tungsten diselenide (P63/mmc, hexagonal), 2H polytype, in shear on (0001) along [1-100], other stresses relaxed; r2SCAN+rVV10; strain normal to the plane (at 1.4% shear strain) 0.0 %; strain normal to the plane (at 2.4% shear strain) 0.1 %; strain normal to the plane (at 3% shear strain) 0.2 %; strain normal to the plane (at 3.5% shear strain) 0.3 %; strain normal to the plane (at 4.4% shear strain) 0.4 %; strain normal to the plane (at 5.2% shear strain) 0.6 %